First-principles data

We ran DFT-r2SCAN on an isolated [10-10] nanowire with a diameter of 1.23 nm, made of hexagonal tantalum mononitride (TaN) (#187) (56 atoms per repeat, as Ta28N28, in a competing spin state with moments of up to 0.17 μB that sum to 0.24 μB) (remark: magnetic here, unlike the bulk, perhaps spuriously) and found that its total energy per 56-atom cell referenced to the spin configuration whose moments reach 0.31 μB and add up to 1.87 μB is 0.175 eV.